reaction AlHBr2(g) + e⁻ → AlBr2⁺(g) + H(g) + 2e⁻
functional: ωB97M-V//ωB97X-D3(BJ)
remark: not checked against measurements
thermochemical onset at 0 K: 11.02 eV

dissociative electron ionisation of an isolated CuCl(N2) molecule into CuCl⁺, neutral N2 and 2 outgoing electrons
functional: r2SCAN-D4//ωB97X-D3(BJ)
remark: not checked against measurements
thermochemical onset at 0 K: 11.28 eV

the gas-phase dissociative ionization e⁻ + Te(vinyl)2 → Te(vinyl)⁺ + C2H3 + 2 e⁻
functional: B2GP-PLYP-D3(BJ)//ωB97X-D3(BJ)
remark: not checked against measurements
thermochemical onset at 0 K: 10.82 eV

reaction Bi(SH)2(g) + e⁻ → Bi(SH)(g) + SH⁻(g)
functional: B2GP-PLYP-D3(BJ)//ωB97X-D3(BJ)
remark: not checked against measurements
thermochemical onset at 0 K: -0.20 eV

electron-attachment-induced ligand dissociation of gaseous TiF4(thf) into TiF4⁻ and THF, thf: tetrahydrofuran
functional: ωB97M-V//ωB97X-D3(BJ)
remark: not checked against measurements
thermochemical onset at 0 K: -1.02 eV

dissociative ionization of gaseous Co(CO)2(NO)(PH3) by electron impact to give Co(CO)2(PH3) + NO⁺ + 2 e⁻
functional: ωB97M-V//ωB97X-D3(BJ)
remark: not checked against measurements; spin-contaminated
thermochemical onset at 0 K: 11.04 eV

Cl⁺ fragment ion production via e⁻ + CClBr2I → CBr2I + Cl⁺ + 2e⁻ in the gas phase
functional: r2SCAN-D4//ωB97X-D3(BJ)
thermochemical onset at 0 K: 15.71 eV

F⁺ fragment ion production via e⁻ + MgF(OH) → Mg(OH) + F⁺ + 2e⁻ in the gas phase
functional: r2SCAN-D4//ωB97X-D3(BJ)
remark: not checked against measurements
thermochemical onset at 0 K: 23.43 eV

dissociative ionization of gaseous Co(SiCl3)(CO)3 by electron impact to give Co(SiCl3)(CO)2 + CO⁺ + 2 e⁻
functional: ωB97M-V//ωB97X-D3(BJ)
remark: not checked against measurements; the double hybrid and the other functionals disagree; a ground state's spin is unsure
thermochemical onset at 0 K: 15.26 eV

gas-phase dissociative ionization e⁻ + MoO2(Me-amd) → MoO2⁺ + Me-amd + 2 e⁻, Me-amd: N,N'-dimethylacetamidinato
functional: r2SCAN-D4//ωB97X-D3(BJ)
remark: not checked against measurements
thermochemical onset at 0 K: 13.54 eV

dissociative electron ionisation of an isolated IrF3(OH) molecule into IrF3⁺, neutral OH and 2 outgoing electrons
functional: ωB97M-V//ωB97X-D3(BJ)
remark: not checked against measurements; includes a large, rough spin-orbit shift; a ground state's spin is unsure
thermochemical onset at 0 K: 13.97 eV

dissociative ionization of gaseous Os(OH)3 by electron impact to give Os(OH)2 + OH⁺ + 2 e⁻
functional: r2SCAN-D4//ωB97X-D3(BJ)
remark: not checked against measurements; includes a large, rough spin-orbit shift; a ground state's spin is unsure
thermochemical onset at 0 K: 16.59 eV